DFT results

PBEsol run on wurtzite OZn (space group P6_3mc), gallium at the zinc position (Ga_Zn), charge state +1 finished: shortest Ga–O distance around Ga (×4) = 1.88 Å, stretching force constant between gallium and each of its 4 nearest oxygen atoms = 9.8 eV/Å²
PBEsol run on monoclinic Ga2O3, Ga octahedral site finished: shortest Ga–O distance around Ga (×3) = 1.95 Å, stretching force constant between gallium and each of its 3 nearest oxygen atoms = 5.7 eV/Å², separation between gallium and its 4th closest neighboring oxygen atom = 2.02 Å, Ga–O stretching force constant for the 4th nearest O atom = 3.2 eV/Å², 5th to 6th shortest Ga–O interatomic distance = 2.08 Å, k_stretch(Ga–O) for the 5th–6th nearest O = 1.2 eV/Å²